Computed values

| compound | space group | case | theory | remark | result |
|---|---|---|---|---|---|
| IrO2 (iridium(IV) oxide) | P42/mnm, #136 | migration of the H interstitial, parallel to [001] (direction of maximum diffusivity), quantum tunneling not included | r2SCAN+rVV10 + harmonic transition-state theory on rescaled r2SCAN geometries and vibrations | not checked against measurements | log10 of the diffusion coefficient in m²/s at 100 °C -16.9; log10 of the diffusion coefficient in m²/s at 400 °C -12.0; log10 of the diffusion coefficient in m²/s at 800 °C -9.7; apparent activation energy of the diffusion coefficient at 400 °C 0.82 eV; base-10 logarithm of the Arrhenius prefactor for diffusion in m²/s at 400 °C -5.9 |
| V (vanadium metal) | Im-3m, #229 | migration of the N interstitial | r2SCAN + harmonic transition-state theory | this method missed its lab check on diffusivities; run without spin, though r2SCAN would give the crystal moments | log10 of the diffusion coefficient in m²/s at 100 °C -26.7; log10 of the diffusion coefficient in m²/s at 400 °C -17.7; log10 of the diffusion coefficient in m²/s at 800 °C -13.6; apparent activation energy of the diffusion coefficient at 400 °C 1.49 eV; base-10 logarithm of the Arrhenius prefactor for diffusion in m²/s at 400 °C -6.6 |
| Ni2Si (dinickel silicide) | Pnma, #62 | migration of the C interstitial, fastest direction: [010] | RPBE + harmonic transition-state theory on rescaled r2SCAN geometries and vibrations | not checked against measurements | log10 of the diffusion coefficient in m²/s at 100 °C -17.3; log10 of the diffusion coefficient in m²/s at 400 °C -12.4; log10 of the diffusion coefficient in m²/s at 800 °C -10.0; apparent activation energy of the diffusion coefficient at 400 °C 0.83 eV; base-10 logarithm of the Arrhenius prefactor for diffusion in m²/s at 400 °C -6.2 |
| added hydrogen atom in amorphous Pd80Si20 | - | over-barrier hopping only, averaged over simulation cells | PBEsol + harmonic transition-state theory on rescaled r2SCAN geometries and vibrations | the same calculation in r2SCAN missed its lab check on diffusion barriers; for H in metallic glasses such barriers are mostly above the measured ones; a learned potential made the glass; may be off by several orders of magnitude | log10 of the diffusion coefficient in m²/s at 25 °C -14.3; log10 of the diffusion coefficient in m²/s at 100 °C -12.8; log10 of the diffusion coefficient in m²/s at 400 °C -10.1 |
| Ti2N | P42/mnm | C migration by the interstitial mechanism, at rest C takes a site of N and pushes that atom out, in the slowest direction, within the (001) plane | PBEsol + harmonic transition-state theory on rescaled r2SCAN geometries and vibrations | not checked against measurements; the lowest interstitial has a host atom off its site, which may take a high barrier to reach; in the undisturbed crystal it would dissolve less, bind to vacancies much more strongly and perhaps move faster; reaching this path from the most stable site may cost more | log10 of the diffusion coefficient in m²/s at 100 °C -47.0; log10 of the diffusion coefficient in m²/s at 400 °C -29.4; log10 of the diffusion coefficient in m²/s at 800 °C -21.3; apparent activation energy of the diffusion coefficient at 400 °C 2.90 eV; base-10 logarithm of the Arrhenius prefactor for diffusion in m²/s at 400 °C -7.7 |
| added carbon atom in amorphous WSi2 | - | over-barrier hopping only, averaged over simulation cells | PBEsol + harmonic transition-state theory on rescaled r2SCAN geometries and vibrations | not checked against measurements; a cell of the glass isn't fully settled; for H in metallic glasses such barriers are mostly above the measured ones; a learned potential made the glass; may be off by several orders of magnitude | log10 of the diffusion coefficient in m²/s at 25 °C -41.4; log10 of the diffusion coefficient in m²/s at 100 °C -34.4; log10 of the diffusion coefficient in m²/s at 400 °C -21.9 |
| MoN (molybdenum mononitride) | Pnma, #62 | migration of the H interstitial, [100] direction, where diffusion is slowest, tunnelling not included | RPBE + harmonic transition-state theory on rescaled r2SCAN geometries and vibrations | not checked against measurements; most of the impurity would be trapped at vacancies, so a measured diffusivity would be lower | log10 of the diffusion coefficient in m²/s at 100 °C -16.9; log10 of the diffusion coefficient in m²/s at 400 °C -12.1; log10 of the diffusion coefficient in m²/s at 800 °C -9.9; apparent activation energy of the diffusion coefficient at 400 °C 0.80 eV; base-10 logarithm of the Arrhenius prefactor for diffusion in m²/s at 400 °C -6.1 |
| TiAl3 (titanium trialuminide) | I4/mmm, #139 | migration of the C interstitial, direction of maximum diffusivity, only weakly anisotropic | PBEsol + harmonic transition-state theory on rescaled r2SCAN geometries and vibrations | not checked against measurements | log10 of the diffusion coefficient in m²/s at 100 °C -34.1; log10 of the diffusion coefficient in m²/s at 400 °C -21.4; log10 of the diffusion coefficient in m²/s at 800 °C -15.4; apparent activation energy of the diffusion coefficient at 400 °C 2.11 eV; base-10 logarithm of the Arrhenius prefactor for diffusion in m²/s at 400 °C -5.6 |
| Rh (metallic rhodium) | Fm-3m, #225 | migration of the C interstitial | PBEsol + harmonic transition-state theory on rescaled r2SCAN geometries and vibrations | the same calculation in r2SCAN missed its lab check on diffusivities | log10 of the diffusion coefficient in m²/s at 100 °C -31.3; log10 of the diffusion coefficient in m²/s at 400 °C -20.1; log10 of the diffusion coefficient in m²/s at 800 °C -14.9; apparent activation energy of the diffusion coefficient at 400 °C 1.86 eV; base-10 logarithm of the Arrhenius prefactor for diffusion in m²/s at 400 °C -6.2 |
| Ni3Si | Pm-3m | N migration by the interstitial mechanism | r2SCAN + harmonic transition-state theory | not checked against measurements; reaching this path from the most stable site may cost more | log10 of the diffusion coefficient in m²/s at 100 °C -21.5; log10 of the diffusion coefficient in m²/s at 400 °C -14.4; log10 of the diffusion coefficient in m²/s at 800 °C -11.1; apparent activation energy of the diffusion coefficient at 400 °C 1.19 eV; base-10 logarithm of the Arrhenius prefactor for diffusion in m²/s at 400 °C -5.5 |
| CoSi | P213 | C migration by the interstitial mechanism | PBEsol + harmonic transition-state theory on rescaled r2SCAN geometries and vibrations | not checked against measurements; most of the impurity would be trapped at vacancies, so a measured diffusivity would be lower | log10 of the diffusion coefficient in m²/s at 100 °C -14.4; log10 of the diffusion coefficient in m²/s at 400 °C -10.8; log10 of the diffusion coefficient in m²/s at 800 °C -9.2; apparent activation energy of the diffusion coefficient at 400 °C 0.58 eV; base-10 logarithm of the Arrhenius prefactor for diffusion in m²/s at 400 °C -6.4 |
| TiSi (titanium monosilicide) | Pnma, #62 | migration of the H interstitial, parallel to [010] (direction of maximum diffusivity), quantum tunneling not included | PBEsol + harmonic transition-state theory on rescaled r2SCAN geometries and vibrations | not checked against measurements | log10 of the diffusion coefficient in m²/s at 100 °C -15.8; log10 of the diffusion coefficient in m²/s at 400 °C -11.4; log10 of the diffusion coefficient in m²/s at 800 °C -9.4; apparent activation energy of the diffusion coefficient at 400 °C 0.73 eV; base-10 logarithm of the Arrhenius prefactor for diffusion in m²/s at 400 °C -5.9 |
| TiSi2 | Fddd | Cl migration by the interstitial mechanism, at rest Cl takes a site of Si and pushes that atom out, with a the shortest axis and c the longest, in the fastest direction, along [001] | RPBE + harmonic transition-state theory on rescaled r2SCAN geometries and vibrations | not checked against measurements; most of the impurity would be trapped at vacancies, so a measured diffusivity would be lower | log10 of the diffusion coefficient in m²/s at 100 °C -20.8; log10 of the diffusion coefficient in m²/s at 400 °C -14.8; log10 of the diffusion coefficient in m²/s at 800 °C -12.0; apparent activation energy of the diffusion coefficient at 400 °C 0.99 eV; base-10 logarithm of the Arrhenius prefactor for diffusion in m²/s at 400 °C -7.3 |
| Ir-Al compound IrAl | Pm-3m, #221 | migration of the S interstitial | RPBE + harmonic transition-state theory on rescaled r2SCAN geometries and vibrations | not checked against measurements; the real crystal is probably full of vacancies, unlike this ideal one; the small cell strains the interstitial, raising its energy; the small cell strains the saddle, raising its energy; most of the impurity would be trapped at vacancies, so a measured diffusivity would be lower | log10 of the diffusion coefficient in m²/s at 100 °C -16.3; log10 of the diffusion coefficient in m²/s at 400 °C -12.2; log10 of the diffusion coefficient in m²/s at 800 °C -10.4; apparent activation energy of the diffusion coefficient at 400 °C 0.67 eV; base-10 logarithm of the Arrhenius prefactor for diffusion in m²/s at 400 °C -7.2 |
| TiN | Fm-3m | Ar migration by the interstitial mechanism, at rest Ar takes a site of N and pushes that atom out | RPBE + harmonic transition-state theory on rescaled r2SCAN geometries and vibrations | not checked against measurements; the small cell strains the interstitial, raising its energy; the small cell strains the saddle, raising its energy; most of the impurity would be trapped at vacancies, so a measured diffusivity would be lower | log10 of the diffusion coefficient in m²/s at 100 °C -29.7; log10 of the diffusion coefficient in m²/s at 400 °C -20.0; log10 of the diffusion coefficient in m²/s at 800 °C -15.5; apparent activation energy of the diffusion coefficient at 400 °C 1.61 eV; base-10 logarithm of the Arrhenius prefactor for diffusion in m²/s at 400 °C -7.9 |
| HfN (hafnium(III) nitride) | Fm-3m, #225 | migration of the F interstitial | PBEsol + harmonic transition-state theory on rescaled r2SCAN geometries and vibrations | not checked against measurements; most of the impurity would be trapped at vacancies, so a measured diffusivity would be lower | log10 of the diffusion coefficient in m²/s at 100 °C -32.3; log10 of the diffusion coefficient in m²/s at 400 °C -20.7; log10 of the diffusion coefficient in m²/s at 800 °C -15.2; apparent activation energy of the diffusion coefficient at 400 °C 1.94 eV; base-10 logarithm of the Arrhenius prefactor for diffusion in m²/s at 400 °C -6.1 |
| RhSi (rhodium monosilicide) | Pnma, #62 | migration of the B interstitial, fastest direction: [100] | r2SCAN+rVV10 + harmonic transition-state theory on rescaled r2SCAN geometries and vibrations | not checked against measurements | log10 of the diffusion coefficient in m²/s at 100 °C -19.0; log10 of the diffusion coefficient in m²/s at 400 °C -13.4; log10 of the diffusion coefficient in m²/s at 800 °C -10.8; apparent activation energy of the diffusion coefficient at 400 °C 0.94 eV; base-10 logarithm of the Arrhenius prefactor for diffusion in m²/s at 400 °C -6.4 |
| TaN | P-6m2 | F migration by the interstitial mechanism, in the fastest direction, along [001] | r2SCAN+rVV10 + harmonic transition-state theory on rescaled r2SCAN geometries and vibrations | not checked against measurements; a lower path may have been missed | log10 of the diffusion coefficient in m²/s at 100 °C -57.1; log10 of the diffusion coefficient in m²/s at 400 °C -34.3; log10 of the diffusion coefficient in m²/s at 800 °C -23.7; apparent activation energy of the diffusion coefficient at 400 °C 3.79 eV; base-10 logarithm of the Arrhenius prefactor for diffusion in m²/s at 400 °C -5.9 |
| Pd2Si (dipalladium silicide) | P-62m, #189 | migration of the O interstitial, along the slowest direction, in the (001) plane | r2SCAN + harmonic transition-state theory | not checked against measurements; one saddle of the network is mostly a move of host atoms, with an assumed prefactor; reaching this path from the most stable site may cost more | log10 of the diffusion coefficient in m²/s at 100 °C -30.8; log10 of the diffusion coefficient in m²/s at 400 °C -20.4; log10 of the diffusion coefficient in m²/s at 800 °C -15.6; apparent activation energy of the diffusion coefficient at 400 °C 1.72 eV; base-10 logarithm of the Arrhenius prefactor for diffusion in m²/s at 400 °C -7.6 |
| W (wolfram) | Im-3m, #229 | migration of the B interstitial | r2SCAN + harmonic transition-state theory | this method missed its lab check on diffusivities | log10 of the diffusion coefficient in m²/s at 100 °C -29.6; log10 of the diffusion coefficient in m²/s at 400 °C -19.3; log10 of the diffusion coefficient in m²/s at 800 °C -14.6; apparent activation energy of the diffusion coefficient at 400 °C 1.71 eV; base-10 logarithm of the Arrhenius prefactor for diffusion in m²/s at 400 °C -6.5 |
| Ti (titanium) | P63/mmc, #194 | migration of the B interstitial, direction of maximum diffusivity, which lies in the (001) plane | RPBE + harmonic transition-state theory on rescaled r2SCAN geometries and vibrations | the same calculation in r2SCAN missed its lab check on diffusivities | log10 of the diffusion coefficient in m²/s at 100 °C -22.1; log10 of the diffusion coefficient in m²/s at 400 °C -14.8; log10 of the diffusion coefficient in m²/s at 800 °C -11.4; apparent activation energy of the diffusion coefficient at 400 °C 1.21 eV; base-10 logarithm of the Arrhenius prefactor for diffusion in m²/s at 400 °C -5.7 |
| TaC (tantalum(IV) carbide) | Fm-3m, #225 | migration of the H interstitial, excl. tunneling effects | PBEsol + harmonic transition-state theory on rescaled r2SCAN geometries and vibrations | not checked against measurements; most of the impurity would be trapped at vacancies, so a measured diffusivity would be lower | log10 of the diffusion coefficient in m²/s at 100 °C -8.9; log10 of the diffusion coefficient in m²/s at 400 °C -7.8; log10 of the diffusion coefficient in m²/s at 800 °C -7.3; apparent activation energy of the diffusion coefficient at 400 °C 0.19 eV; base-10 logarithm of the Arrhenius prefactor for diffusion in m²/s at 400 °C -6.4 |
| ZrN (zirconium(III) nitride) | Fm-3m, #225 | migration of the H interstitial, excl. tunneling effects | PBEsol + harmonic transition-state theory on rescaled r2SCAN geometries and vibrations | not checked against measurements | log10 of the diffusion coefficient in m²/s at 100 °C -22.1; log10 of the diffusion coefficient in m²/s at 400 °C -14.7; log10 of the diffusion coefficient in m²/s at 800 °C -11.3; apparent activation energy of the diffusion coefficient at 400 °C 1.23 eV; base-10 logarithm of the Arrhenius prefactor for diffusion in m²/s at 400 °C -5.6 |
| PtAl2 (platinum dialuminide) | Fm-3m, #225 | migration of the H interstitial, excl. tunneling effects | PBEsol + harmonic transition-state theory on rescaled r2SCAN geometries and vibrations | not checked against measurements; the saddle has a very soft mode, so its vibrations are rough | log10 of the diffusion coefficient in m²/s at 100 °C -10.2; log10 of the diffusion coefficient in m²/s at 400 °C -8.5; log10 of the diffusion coefficient in m²/s at 800 °C -7.7; apparent activation energy of the diffusion coefficient at 400 °C 0.29 eV; base-10 logarithm of the Arrhenius prefactor for diffusion in m²/s at 400 °C -6.3 |
| Zr (zirconium) | P63/mmc, #194 | migration of the N interstitial, direction of maximum diffusivity, only weakly anisotropic | r2SCAN+rVV10 + harmonic transition-state theory on rescaled r2SCAN geometries and vibrations | the same calculation in r2SCAN missed its lab check on diffusivities | log10 of the diffusion coefficient in m²/s at 100 °C -39.8; log10 of the diffusion coefficient in m²/s at 400 °C -24.7; log10 of the diffusion coefficient in m²/s at 800 °C -17.7; apparent activation energy of the diffusion coefficient at 400 °C 2.50 eV; base-10 logarithm of the Arrhenius prefactor for diffusion in m²/s at 400 °C -6.0 |
| Mo (molybdenum) | Im-3m, #229 | migration of the He interstitial | PBEsol + harmonic transition-state theory on rescaled r2SCAN geometries and vibrations | not checked against measurements; rough, as the barrier is comparable to kT; most of the impurity would be trapped at vacancies, so a measured diffusivity would be lower | log10 of the diffusion coefficient in m²/s at 100 °C -8.2; log10 of the diffusion coefficient in m²/s at 400 °C -7.7; log10 of the diffusion coefficient in m²/s at 800 °C -7.5; apparent activation energy of the diffusion coefficient at 400 °C 0.08 eV; base-10 logarithm of the Arrhenius prefactor for diffusion in m²/s at 400 °C -7.2 |
| CuAl2 (copper dialuminide) | I4/mcm, #140 | migration of the I interstitial, I kicks out Al and occupies its site en route, parallel to [001], the direction of fastest transport | RPBE + harmonic transition-state theory on rescaled r2SCAN geometries and vibrations | not checked against measurements; the small cell strains the interstitial, raising its energy; the small cell strains the saddle, raising its energy; the whole cell distorts at a saddle, so it may depend much on the cell's size; one saddle of the network is mostly a move of host atoms, with an assumed prefactor; most of the impurity would be trapped at vacancies, so a measured diffusivity would be lower | log10 of the diffusion coefficient in m²/s at 100 °C -15.9; log10 of the diffusion coefficient in m²/s at 400 °C -11.8; log10 of the diffusion coefficient in m²/s at 800 °C -10.0; apparent activation energy of the diffusion coefficient at 400 °C 0.67 eV; base-10 logarithm of the Arrhenius prefactor for diffusion in m²/s at 400 °C -6.8 |
| Al3Sc | Pm-3m | N migration by the interstitial mechanism | r2SCAN+rVV10 + harmonic transition-state theory on rescaled r2SCAN geometries and vibrations | not checked against measurements | log10 of the diffusion coefficient in m²/s at 100 °C -21.3; log10 of the diffusion coefficient in m²/s at 400 °C -14.7; log10 of the diffusion coefficient in m²/s at 800 °C -11.6; apparent activation energy of the diffusion coefficient at 400 °C 1.10 eV; base-10 logarithm of the Arrhenius prefactor for diffusion in m²/s at 400 °C -6.4 |
| IrSi | Pnma | O migration by the interstitial mechanism, in the fastest direction, along [010] | r2SCAN + harmonic transition-state theory | not checked against measurements; one hop wasn't confirmed by a DFT saddle, so a barrier may be higher; most of the impurity would be trapped at vacancies, so a measured diffusivity would be lower | log10 of the diffusion coefficient in m²/s at 100 °C -11.1; log10 of the diffusion coefficient in m²/s at 400 °C -9.3; log10 of the diffusion coefficient in m²/s at 800 °C -8.4; apparent activation energy of the diffusion coefficient at 400 °C 0.31 eV; base-10 logarithm of the Arrhenius prefactor for diffusion in m²/s at 400 °C -6.9 |
| Mo2C | Pbcn | H migration by the interstitial mechanism, no tunneling, in the slowest direction, along [100] | r2SCAN + harmonic transition-state theory | not checked against measurements | log10 of the diffusion coefficient in m²/s at 100 °C -21.2; log10 of the diffusion coefficient in m²/s at 400 °C -14.5; log10 of the diffusion coefficient in m²/s at 800 °C -11.4; apparent activation energy of the diffusion coefficient at 400 °C 1.11 eV; base-10 logarithm of the Arrhenius prefactor for diffusion in m²/s at 400 °C -6.1 |
| titanium aluminum nitride TiAlN2 | I41/amd, #141 | migration of the O interstitial, O on the N site with that atom kicked out in the ground state, along the fastest diffusion direction, in the (001) plane | PBEsol + harmonic transition-state theory on rescaled r2SCAN geometries and vibrations | not checked against measurements; most of the impurity would be trapped at vacancies, so a measured diffusivity would be lower | log10 of the diffusion coefficient in m²/s at 100 °C -39.6; log10 of the diffusion coefficient in m²/s at 400 °C -24.8; log10 of the diffusion coefficient in m²/s at 800 °C -18.0; apparent activation energy of the diffusion coefficient at 400 °C 2.45 eV; base-10 logarithm of the Arrhenius prefactor for diffusion in m²/s at 400 °C -6.5 |
| NiSi (nickel monosilicide) | Pnma, #62 | migration of the B interstitial, fastest direction: [100] | r2SCAN+rVV10 + harmonic transition-state theory on rescaled r2SCAN geometries and vibrations | not checked against measurements; a lower path may have been missed; most of the impurity would be trapped at vacancies, so a measured diffusivity would be lower | log10 of the diffusion coefficient in m²/s at 100 °C -19.4; log10 of the diffusion coefficient in m²/s at 400 °C -13.5; log10 of the diffusion coefficient in m²/s at 800 °C -10.7; apparent activation energy of the diffusion coefficient at 400 °C 0.99 eV; base-10 logarithm of the Arrhenius prefactor for diffusion in m²/s at 400 °C -6.1 |